r2SCAN+rVV10 gives Ca3 Hf1 P2 Se2 (R-3m, rhombohedral) a formation energy of -1.9 eV/atom.
r2SCAN gives cubic perovskite SrZrO3(211) a surface energy per unit area of 1.4 J m⁻².